| crystal | symmetry | case | functional | remark | result | experiment |
|---|---|---|---|---|---|---|
| Cd₃SSe₂ | Cm, No. 8 | neutral sulfur monovacancy (V_S) (site 1 of 2), 36-atom cell | PBE0 | - | calculated largest energy gap near the Fermi level 2.995 eV; calculated energy gap between occupied and unoccupied states 2.995 eV | - |
| Co₂GaAl₂ | P3m1, No. 156 | - | DFT (LDA) | - | mean density of states in a window of roughly ±0.4 eV centred on E_F 0.729 states/eV per atom | - |
| (1 1 0)-oriented Sr₂SnBiP₂ surface | P4mm, No. 99 | 12.6 Å film | DFT-PBE | - | mean density of states in a window of roughly ±0.2 eV centred on E_F 0.324 states/eV per atom | - |
| Cu | Fm3̄m, No. 225 | neutral lattice vacancy (V_Cu), 27-atom cell, from the pure elements | PBE+D4 | doubtful: it includes the strain energy of another functional's geometry | formation energy 1.24 eV | Cu (fcc, Fm-3m): vacancy formation energy 1.27 eV (monovacancy, quenching) |